formula; symmetry; case; method; computed VBM–CBM gap [eV]
In3AsSb2; P-3m1, No. 164; +0.8% uniaxial strain along [0001]; DFT-HSE06; 0.0
Rb2CdZnF6; Fm-3m, No. 225; -; MN12-SX; 5.5